DFT results

DSH gives CsCaBr$_{3}$ (Cmcm) (remark: doubtful: the step to a band edge, which was taken from another method's bands, may not hold here) a computed max. energy gap near E$_{F}$ of 7.218 eV and a computed highest occupied to lowest unoccupied eigenvalue gap of 7.218 eV.
GLLB-SC predicts that the (11-20) surface of GeS (R3m) (11.3 Å film) has a computed VBM–CBM gap of 1.44 eV. In the lab, bulk GeS (phase not stated) shows a band gap of 1.65 eV (indirect, bulk).